First-principles data

## fluorinated wurtzite ZnO (101̄0) surface with an F coverage of 11.9 nm⁻², ligand transfer F* + Al(CH3)2(OCH3) → OCH3* + AlF(CH3)2, which hands OCH3 to a top Zn atom (originally bonded to 4 F and 1 O), in-plane supercell area: 1.34 nm2
RPBE//r2SCAN+rVV10 results
remark: r2SCAN+rVV10 missed its lab check on barriers; a higher saddle may lie on the way; a lower path may exist; the surface is metastable, as it has a lower form
ΔE‡ relative to the adsorbed state: 2.36 eV
ΔE_TS (relative to the separated reactants): 1.54 eV

## In-Ga-Zn oxide (amorphous, 2:1:3 metal atomic ratio), O atom (bonded to 1 In and 3 Zn; 2.93 Å from the defect) at an O vacancy (charge 0; the missing O was bonded to 3 In and 1 Zn; nearest metals In at 1.9 Å, Zn at 2.3 Å, In at 2.4 Å, In at 2.5 Å and Zn at 2.8 Å)
r2SCAN meta-GGA results
remark: such values missed their lab check; a learned potential made the glass; it may ionize in a larger cell; the sign means little, as η is near 1
¹⁷O quadrupole coupling C_Q (eQV_zz/h): 2.62 MHz
η (EFG): 0.99

## single gold adatom at an A-type step, with its square microfacet, on Ir(111)
RPBE results
remark: the same calculation in r2SCAN+rVV10 missed its lab check on metal adatoms
adsorption energy at the step foot, relative to the free atom (negative = bound): -3.039 eV

## 4H-SiC, complex formed by substitutional B on the Si site and substitutional Cl on the C site, 4H polytype, charge -1, C1 symmetry, atom: the defect's B, with 3 C as neighbours
r2SCAN meta-GGA results
Einstein wavenumber ν̃_E in the stiffest direction with the remaining atoms held fixed: 740 1/cm
single-atom vibrational frequency along the axis of intermediate stiffness with all other atoms frozen: 731 1/cm
Einstein wavenumber along the softest principal axis (all other atoms fixed): 529 1/cm

## ordered Hf₀.₅Zr₀.₅O₂ [No. 7], complex formed by substitutional Sr on the Hf site and substitutional Ta on the Hf site, polar orthorhombic phase, Hf and Zr in alternate (001) planes, charge 0, spin 1/2, about C1 symmetry, nucleus: Ta with 7 O at 1.85 to 2.28 Å, part of the defect, 3.74 Å from the atom with the most spin
PBEsol on HSE06 geometries results
remark: transition-metal guests' couplings missed their lab check; this charge is never the stable one; the PAW potential made test molecules' isotropic parts too large; the isotropic part lacks core polarization
¹⁸¹Ta isotropic hyperfine constant a: -0.74 MHz

## Pd₂Si [No. 189], substitutional Re on the Pd site, lowest-energy inequivalent site
optB86b-vdW on r2SCAN geometries results
remark: not checked against measurements
heat of solution of rhenium (references: bulk Re and bulk Pd): 2.29 eV

## m-HfO₂, substitutional As on the O site, O site with CN = 3, charge q = +1, As off-site after optimization, akin to a close interstitial–vacancy pair, carrier scattering excluded, defect conc. 1E20/cm³
HSE06 (partly with r2SCAN force constants) + T-matrix and Boltzmann transport results
remark: the same calculation in r2SCAN missed its lab check on dopants that give free carriers; the host's anharmonic force constants fit less well than usual
average phonon-defect relaxation rate 1/τ at 1.5 THz, mass mismatch only: 0.17 ns⁻¹
average phonon-defect relaxation rate 1/τ at 2 THz, mass mismatch only: 0.68 ns⁻¹
average phonon-defect relaxation rate 1/τ at 3 THz, mass mismatch only: 18 ns⁻¹
average phonon-defect relaxation rate 1/τ at 4 THz, mass mismatch only: 14 ns⁻¹
average phonon-defect relaxation rate 1/τ at 6 THz, mass mismatch only: 26 ns⁻¹
average phonon-defect relaxation rate 1/τ at 8 THz, mass mismatch only: 40 ns⁻¹

## Al₂O₃ on InGa₃Zn₂O₈ (both amorphous), Al atom (bonded to 4 O at 1.76 to 2.02 Å and 1 S at 2.26 Å; bonded to the added S; 0.1 Å into the amorphous InGa3Zn2O8 from the interface) at an O vacancy with added S (charge 0; 0.6 Å into the amorphous Al2O3 from the interface) in a stack
r2SCAN ΔSCF on HSE06 geometries results
remark: atoms' shifts narrowly missed their lab check; one small model of the interface; includes a wider rearrangement of the stack; the frozen core made Al's shifts 12% off in test molecules
Al 2p BE shift vs. the same atom without the defect: -0.06 eV

## BaF₂ [No. 225], fluorite structure, uniaxial tension along [111], all other stress components relaxed
GGA-PBEsol results
remark: the same calculation in r2SCAN missed its lab check
ideal tensile strength (first maximum of the true stress): 5.62 GPa

## beta-Ga₂O₃ [No. 12], complex formed by substitutional Be on the Ga site and substitutional Li on the Ga site, charge -2, spin 1/2, on the Ga site with 4 O at a mean 1.84 Å and the Ga site with 6 O at a mean 2.00 Å, about C1 symmetry, nucleus: Ga with 4 O at 1.82 to 1.88 Å, 1.88 Å from the atom with the most spin
r2SCAN on HSE06 geometries results
remark: the isotropic part lacks core polarization; in a test radical the isotropic part was over 25% off the all-electron value
Fermi contact term for ⁶⁹Ga: -98.1 MHz
⁶⁹Ga anisotropic hyperfine parameter b (A∥ = a + 2b): 1.75 MHz

## a free-standing (111) film of 6 cation layers cut from monoclinic (P21/c) Hf0.5Zr0.5O2, Hf and Zr in alternate planes, bare, doped with 1 Sr for Hf and 1 O vacancy per 49 Å² cell, dopants in the outermost cation layer
r2SCAN+rVV10 results
remark: not checked against measurements
mean bond-vector displacement upon doping in cation plane 1 from the face nearest the dopants: 0.51 angstrom
mean bond-vector displacement upon doping in cation plane 2 from the face nearest the dopants: 0.21 angstrom
mean bond-vector displacement upon doping in cation plane 3 from the face nearest the dopants: 0.04 angstrom
mean bond-vector displacement upon doping in cation plane 4 from the face nearest the dopants: 0.01 angstrom
mean bond-vector displacement upon doping in cation plane 5 from the face nearest the dopants: 0.00 angstrom
mean bond-vector displacement upon doping in cation plane 6 from the face nearest the dopants: 0.00 angstrom

## Co [Fm-3m], Zr on Co's site
RPBE results
remark: this method missed its lab check
relaxation volume ΔV_rel: 10.0 Å^3
slope of the defect formation energy versus biaxial strain in the (111) plane (tensile positive): -172 meV/%
formation energy change per unit tensile strain under [100] uniaxial stress: -32 meV/%

## monoclinic ZrO2 [P21/c], C on O's site next to C on O's site, charge +1, spin 1/2, on the O site with 3 Zr at a mean 2.09 Å and the O site with 3 Zr at a mean 2.09 Å, about C1 symmetry, nucleus: C with 1 C at 1.29 Å and 3 Zr at 2.33 to 2.67 Å, part of the defect and with the most spin
HSE06 hybrid DFT results
¹³C Fermi contact term a: -1.48 MHz
¹³C anisotropic hyperfine parameter b (A∥ = a + 2b): 19.4 MHz
N↑ − N↓ in the atom's Voronoi cell: 0.244 electrons
s-orbital spin population in the atom's PAW sphere: 0.003 electrons
local p-channel spin population (PAW-sphere projection): 0.087 electrons

## reaction AlH3(N(CH3)3)* → AlH2(N(CH3)3)* + H* on Al-terminated γ-TiAl(110) precovered with 3.7 N(CH3)2 per nm², periodic surface cell of 1.37 square nanometres
RPBE//rev-vdW-DF2 results
remark: the layer rearranges into a higher form than its reference, and a lower one may exist; an adsorbed state may be short-lived; the reactant is unbound in this method, so this means little
intrinsic activation energy of the surface step, from the adsorbed reactant: 0.04 eV

## a single W adatom at an A step (with a square microfacet) of Zr(0001)
GGA-PBEsol results
remark: the same calculation in r2SCAN+rVV10 missed its lab check on barriers; the adatom is metastable, as it's lower once it enters or rearranges the surface; it may sink or react before it hops
diffusion barrier for hopping along the lower step edge: 0.822 eV

## In-Ga-Zn oxide (amorphous, 1:4:1 metal atomic ratio), O atom (bonded to 3 Ga and 1 Zn at 1.86 to 2.26 Å), undefected host, quenched structure no. 3
HSE06 on r2SCAN geometries results
remark: such values missed their lab check; a learned potential made the glass
¹⁷O quadrupole coupling C_Q (eQV_zz/h): 3.52 MHz

## GaS [No. 194], β-GaS-type phase, tensile loading in the [0001] direction, all other stresses zero
rev-vdW-DF2 results
true stress at 8.1% elongation: 1.24 GPa
true stress at 8.6% elongation: 1.25 GPa
true stress at 10% elongation: 1.22 GPa
true stress at 12.5% elongation: 1.20 GPa

## AlN, complex formed by substitutional Sc on the Al site and substitutional Ti on the Al site, charge 0, spin 1/2, about Cs symmetry, nucleus: Ti with 4 N at 1.96 to 2.04 Å, part of the defect and with the most spin
HSE06 hybrid DFT results
remark: transition-metal guests' couplings missed their lab check; much of the isotropic part may be the PAW potential's error; the orbital term is left out, and may be large
isotropic hyperfine parameter a for ⁴⁷Ti: 35.5 MHz

## Ca-doped wurtzite Zn₀.₆₇Mg₀.₃₃O with Ca on 16.7% of cation sites, stress-free, single Zn₂₄Mg₁₆Ca₈O₄₈ special quasirandom structure, collective polarization reversal through the hexagonal-BN-like intermediate
GGA-PBEsol results
remark: not checked against measurements; probably an upper bound
polarization switching barrier: 29.5 meV per formula unit

## Ta(CH3O)4(NH) adsorbed on N-terminated ε-TaN(10-11)
rev-vdW-DF2 results
d_Ta–N of the adsorbed species: 2.24 angstrom

## the reaction W(C6H6)* → W(cyclo[CCHCHCHCHCH])* + H* on W(110)
harmonic transition-state theory on optB88-vdW//rev-vdW-DF2 results
remark: the same calculation in rev-vdW-DF2 missed its lab check on barriers; an adsorbate's ring lies on the surface, and has nearly left its metal
base-10 logarithm of the forward reaction rate constant in s⁻¹ at 200 °C: 5.4
base-10 logarithm of the forward reaction rate constant in s⁻¹ at 300 °C: 6.8
base-10 logarithm of the forward reaction rate constant in s⁻¹ at 400 °C: 7.8
log10 k_b (s⁻¹ per site, unit coverages) at 300 °C: 1.5

## amorphous gallium zinc oxide with an atomic Ga:Zn ratio of 1:1, Zn atom (bonded to 3 O; to 4 O without the defect; 2.22 Å from the defect) at an O vacancy holding one H (charge +1; as H on metal; the missing O was bonded to 1 Ga and 2 Zn; nearest metals Ga at 1.7 Å, Zn at 2.0 Å, Zn at 2.2 Å, Zn at 2.9 Å and Zn at 3.8 Å)
LAK on r2SCAN geometries results
remark: such values missed their lab check; a learned potential made the glass
⁶⁷Zn C_Q: 46.9 MHz

## RuTi [Pm-3m], Cr migration by the vacancy mechanism, on Ru's site, paired with a vacancy of Ru
optB86b-vdW on r2SCAN geometries results
remark: not checked against measurements
E_b(solute–vacancy), with E_b > 0 for attraction: -0.08 eV

## Al₃Zr [No. 139], complex formed by interstitial N and the Zr vacancy, ZrAl3 prototype, tI16
RPBE results
remark: not checked against measurements
formation energy relative to the most stable N site in the extreme Al-rich limit, where a native defect has zero formation energy: 0.00 eV
formation energy relative to the most stable N site in the extreme Zr-rich limit, where a native defect has zero formation energy: 1.72 eV
relative formation energy of N (most stable site = 0) at chemical potentials midway between the two limits: 0.50 eV